Computed values

4H-SiC, defect pair of a native carbon interstitial and a hydrogen interstitial defect, net spin 1 μB at charge 0 and 0 μB at charge -1, in a metastable form at charge -1; DD-r²SCAN; mass-weighted lattice relaxation ΔQ between the 0 and -1 charge states: 0.60 amu^½ Å; largest shift in atomic position between the relaxed 0 and -1 charge states: 0.05 Å
amorphous In-Ga-Zn-O (In:Ga:Zn = 1:1:4), O atom (bonded to 1 In and 3 Zn; 2.98 Å from the defect) at an O vacancy (charge 0; the missing O was bonded to 1 In and 3 Zn; nearest metals Zn at 1.5 Å, Zn at 1.6 Å, Zn at 1.6 Å, In at 2.4 Å and Zn at 3.6 Å); r²SCAN (remark: such values missed their lab check; a learned potential made the glass); ¹⁷O quadrupolar coupling constant C_Q: -3.23 MHz; quadrupolar asymmetry parameter ηQ: 0.37
amorphous In-Ga-Zn-O (In:Ga:Zn = 4:1:1), Zn atom (neighbours O at 1.87, 1.94, 1.98 and 2.01 Å; nearest metal In at 3.05 Å; 2.19 Å from the defect) at an O vacancy (charge +2; the missing O was bonded to 2 In, 1 Ga and 1 Zn; nearest metals Zn at 2.2 Å, Ga at 2.3 Å, In at 2.5 Å, In at 2.5 Å and Ga at 3.2 Å); HSE06 ΔSCF on r²SCAN geometries (remark: not checked against measurements; a learned potential made the glass; includes a lasting rearrangement of the glass; without the cell's charged background, about 0.2 eV higher per unit of positive charge); zinc 2p core-level binding energy minus its mean value in the film without defects: -0.08 eV
otherwise clean GaAs(111)A-2×2, reaction AsH2C(CH3)3(g) + CH3* → AsHC(CH3)3* + CH4(g) (exchange with a surface group; the molecule's H atom bonds to the surface group's C atom, and the rest of the molecule stays on the surface) at a surface Ga atom, a neighbouring As bears H, 1.66 nm² cell; HSE06-D3(BJ)//r²SCAN+rVV10 (remark: not checked against measurements); reactant adsorption energy (negative if bound): -1.13 eV; energy of the separated products relative to the separated reactants: -1.19 eV; energy of the adsorbed products relative to the separated reactants, before desorption: -1.41 eV; energy of desorption of the gaseous product: 0.22 eV
reaction AlCpI2* → AlI2* + (Cp)* on Al/Ir-terminated IrAl(110); r²SCAN+rVV10//rev-vdW-DF2 (remark: the same calculation in rev-vdW-DF2 missed its lab check; an adsorbate's ring lies on the surface, and has nearly left its metal; further bonds break past the saddle); reaction barrier measured from the adsorbed reactant: 0.87 eV
amorphous In-Ga-Zn-O (In:Ga:Zn = 5:1:6), O atom (bonded to 2 In and 2 Zn; 3.27 Å from the defect) at an O vacancy holding one H (charge -1; as H on metal; the missing O was bonded to 1 In and 2 Zn; nearest metals Zn at 1.9 Å, Zn at 2.0 Å, In at 2.4 Å, In at 2.7 Å and Zn at 2.8 Å); r²SCAN (remark: not checked against measurements; a learned potential made the glass; metals trap two of the electrons, and in HSE06 such forms are almost never as stable as charge +1; without the cell's charged background, about 0.2 eV higher per unit of positive charge; with the core hole its sign may differ); initial-state O 1s core-level shift (CLS) from the mean O binding energy in the defect-free film: -0.11 eV; initial-state contribution to the O 1s binding energy shift, referenced to the same atom with no defect present: -0.15 eV
Si dopant on the Hf site at the 180° (010) domain wall in orthorhombic Pca2_1 HfO2, with the tetragonal pattern kept and the polar layers in register, at +1% biaxial strain across the polar axis, charge 0, defect at (0, 0, 0) of the non-polar parent's cell, one defect per 53 Å² of wall, wall moving with oxygen staying in its cation tetrahedron; LDA on r²SCAN+rVV10 geometries (remark: not checked against measurements; may be far too low, as this method favours a form midway through the step); domain-wall motion barrier without the defect, for the same wall area: 0.255 eV
clean aluminum (111) surface, ordered monolayer of the carboxylic acid C9H18O2 (R-COOH → RCOO* + ½ H2, R = octyl), 4.15 molecules per nm², 2 per cell; rev-vdW-DF2 (remark: this kind of calculation missed its lab check; such tilts were far too large); mean tilt angle θ of the tails relative to the surface normal: 43.5 °